r2SCAN+rVV10//rev-vdW-DF2 run on CH₂(ads) on PhEt/Ru(0001) (PhEt coverage 1.3 nm⁻²), 1.59 nm² cell, PhEt: ethylbenzene (remark: the same calculation in rev-vdW-DF2 missed its lab check on clean surfaces; the clean surface's cell may differ in width) finished: change in adsorption energy from the clean surface (positive if weaker) = 0.05 eV
DD-r2SCAN run on diamond cubic Si [Fd-3m], C on Si's site next to interstitial F, net spin 1 μB at charge 0 and 0 μB at charge -1, in a metastable form at charge -1 (remark: one charge is never the lowest (negative U); one charge would lose its carrier to a band; such barriers missed their lab check, and real ones can be far lower) finished: classical capture barrier from the configuration-coordinate curves (electron capture at charge 0) = 0.09 eV
r2SCAN+rVV10 run on α-cristobalite SiO₂(101) slab bearing 4.9 single silanols (≡Si-OH) per square nanometer of surface, band of the bend of CH bonded to two C and Hf (the 4th highest in wavenumber of 5 such; 2 modes per cell) at the reacting site before the step O-Hf(C5H5)(OH)2* + H2O → O-Hf(OH)3* + CpH (earlier: HfCp(NMe2)3 binds at O-H and loses NMe2 as HNMe2, then H2O replaces the grafted group's NMe2 with OH, releasing HNMe2 (twice)), 1.6 nm² supercell (remark: not checked against measurements) finished: infrared intensity (per cell, field normal to the surface) = 2.1 km/mol
r2SCAN ΔSCF on r2SCAN+rVV10 geometries run on HfO₂(1̄11) (monoclinic, hydroxylated, 2.3 terminal OH nm⁻² + 2.3 bridging OH nm⁻²), Hf atom (in C8H19HfO3; bonded to 3 O, and to 2 O of the surface) of the adsorbed product of the step O-Hf(OtBu)3* + H2O → O-Hf(OH)(OtBu)2* + tBuOH (earlier: Hf(OtBu)4 binds at O-H and loses OtBu as tBuOH), coverage 0.76 × 10¹⁴ cm⁻² (remark: its lab check passed, but had no case like this; its calibration, in a metal, may not carry over; the product may have lower forms; less sure for a transition metal in a compound) finished: core-level Hf 4f7/2 binding energy (from the vacuum level of the adsorbate-free surface, calibrated to one measured line) = 21.36 eV
rev-vdW-DF2 run on pristine (001) facet of monoclinic-phase ZrO₂, ordered monolayer of the carboxylic acid C19H38O2 (R-COOH → RCOO* + H*, R = octadecyl, H* on a surface anion) (remark: not checked against measurements; the surface may rebuild to a lower form; a small difference, which magnifies errors; at one density or more, includes a rearrangement of the surface) finished: reaction energy per added molecule (on going from 2.48 to 3.73 per nm², negative if favourable) = -3.7 eV
r2SCAN + one-dimensional multiphonon theory with HSE06 coupling run on InGaZnO₄ [#10], (Zn_{Ga}–Mg_{Zn}) defect complex, no cation disorder, net spin moment per supercell 1 μB in charge state 0 and 0 μB in charge state -1 (remark: from an extrapolated curve; near or past the s-wave limit, so it only shows fast capture; such values missed their lab check badly, and real capture can be far faster) finished: direct multiphonon capture cross-section at 300 K (hole capture at charge -1) = 3.1e-14 cm²
one-shot HSE06 on r2SCAN+rVV10 orbitals and geometries run on substrate-free Hf₀.₅Zr₀.₅O₂ film 8 cation layers thick, cut parallel to the (110) plane of the monoclinic P21/c crystal, Hf planes alternating with Zr planes, HF coverage: 1 per 38 Å² cell on each face (remark: not checked against measurements) finished: surface energy (mean of both faces, relative to the crystal and free HF at 0 K) = 0.45 J/m2, energy relative to the bulk monoclinic (P21/c) phase and free HF at 0 K = 135.0 meV per cation, energy of the crystal that it was cut from relative to the bulk monoclinic (P21/c) phase = 0.1 meV per cation, energy change from the bare film (per HF taken up, negative if favorable) = -2.362 eV
r2SCAN molecular dynamics run on isolated graphene monolayer, recoil ejection of C from the surface, recoil direction 25° off the outward surface normal, random unblocked azimuth, given to an outermost C atom with 3 C-C bonds to the surface, 3.91 nm² supercell, 0 K (remark: not checked against measurements) finished: outward kinetic energy left to the C once it has escaped (estimated after a recoil of 22.07 eV) = 1.79 eV, outward kinetic energy left to the C once it has escaped (estimated after a recoil of 24.07 eV) = 4.00 eV
r2SCAN+rVV10 run on monoclinic (P21/c) Hf0.5Zr0.5O2 with C on 3.12% of the anion sites and compensating vacancies on 3.12% of the O sites, stress-free, one quasi-random Hf16Zr16C2O60 cell finished: mean static permittivity (at fixed strain) = 18.5, lowest principal static permittivity (at fixed strain) = 16.1, middle principal static permittivity (at fixed strain) = 19.4, highest principal static permittivity (at fixed strain) = 20.0
ωB97M-V/C-PCM//B3LYP-D4 run on attack of aqueous F⁻, accompanied by NH₄⁺, that breaks the Si–Si bond of the Si cluster model SiH(OH)₂-SiH₃, 3 additional explicit water molecules, 1 M preassociated etchant, alternative associative pathway, not the lowest path found (remark: this method missed its lab check) finished: Gibbs energy barrier at 25 °C (largest rise from the reactants or any minimum reached first) = 45.4 kJ/mol
ωB97M-V//ωB97X-D3(BJ) run on gaseous Y(allyl)2, name: bis(allyl)yttrium (remark: not checked against measurements; a ground state's spin is unsure) finished: adiabatic electron affinity = 0.62 eV
optB88-vdW on rev-vdW-DF2 geometries run on pristine Co(0001), ordered monolayer of the phosphonic acid C12H24F3O3P (R-PO(OH)2 → RPO3H* + ½ H2, R = 12,12,12-trifluorododecyl), areal density 3.17 nm⁻², 1-molecule supercell (remark: this kind of calculation missed its lab check; such changes were mostly too negative; noisy by about 0.05 eV) finished: change in work function on coating = -0.20 eV